DFT results

* V2AlC (P63/mmc), Ru on C's site: r²SCAN magnetic moment of Ru 0.0 μB, relaxation volume 19.5 Å³, shortest Ru-V distance 2.18 Å, shortest Ru-Al distance 2.70 Å
* amorphous In-Ga-Zn oxide (In:Ga:Zn = 2:2:1), O atom (bonded to 3 In and 1 Ga; 3.79 Å from the defect) at interstitial H (charge -1; as H on metal; nearest metals In at 1.8 Å, In at 1.9 Å, Ga at 2.7 Å, Ga at 3.2 Å and In at 3.4 Å): r²SCAN (remark: such values missed their lab check; a learned potential made the glass; usually not the lowest form at this charge) quadrupole coupling C_Q of ¹⁷O -3.27 MHz, field-gradient asymmetry η 0.81
* dissociation of Mo(NH2)(HF)F3* into Mo(NH2)F3* and HF* on Mo/N-terminated β-Mo2N(001): harmonic transition-state theory on r2SCAN+rVV10//rev-vdW-DF2 (remark: the same calculation in rev-vdW-DF2 missed its lab check on barriers; may include the slab's own magnetism) log10 of the forward rate constant in s⁻¹ (200 °C) 10.4, log10 of the forward rate constant in s⁻¹ (300 °C) 10.8, log10 of the forward rate constant in s⁻¹ (400 °C) 11.1
* SiH3Cl adsorbed on bare RuAl(110), coverage 1.00 per nm², intact: r2SCAN+rVV10 (remark: at best metastable, as a reacted form is lower in r2SCAN+rVV10) deformation energy of the surface 0.05 eV, deformation energy of the adsorbate 0.02 eV, interaction energy of the deformed adsorbate and surface -0.68 eV, nonlocal dispersion term of the adsorption energy -0.27 eV, zero-point energy change on adsorption 0.01 eV, highest harmonic wavenumber of the adsorbate 2259 cm-1
* loss of CO from Ni(CO)2(NH3) to give Ni(CO)(NH3) in the gas phase: PBE0-D3(BJ)//ωB97X-D3(BJ) (remark: not checked against measurements) bond dissociation energy at 0 K 1.21 eV
* hydroxylated monoclinic HfO2(-111), with 2.3 terminal OH and 2.3 bridging OH per nm², surface Hf atom (bonded to 6 O, and to O of the adsorbate; 1.8 Å below the adsorbate-free surface's top heavy atom) beside intact adsorbed CF3COOH, coverage 0.76 per nm²: PBEsol ΔSCF on r2SCAN+rVV10 geometries (remark: its lab check passed, but had no case like this; at best metastable, as a reacted form is lower; a bond of the surface opens; less sure for a transition metal in a compound) core-level Hf 4f7/2 binding-energy shift (relative to the substrate's own line) 0.18 eV
* BH3 on B-precovered Rh(111) (23.8 B/nm²), supercell area of 1.01 nm²: RPBE//rev-vdW-DF2 (remark: the same calculation in rev-vdW-DF2 missed its lab check on clean surfaces; the surface itself rearranges; the layer rearranges into a lower form than its reference; an adsorbed state may be short-lived; the layer has a lower arrangement that the search missed) adsorption energy (negative if bound) -1.74 eV, change in adsorption energy from the clean surface (positive if weaker) 0.30 eV
* aqueous Si(CH3)3-NHSiH3 + HF reaction (Si–N cleavage, SiCN cluster model), 3 extra explicit H2O, [etchant] = 1 M, associative pathway: ωB97M-V/C-PCM//B3LYP-D4 (remark: this method missed its lab check; ωB97M-V's Si-N barriers are far below those from measured etch rates) Gibbs energy barrier at 25 °C (largest rise from the reactants or any minimum reached first) 65.2 kJ/mol, log10 of the Eyring rate per bond in s⁻¹ (25 °C, 1 mol/L of etchant) 1.4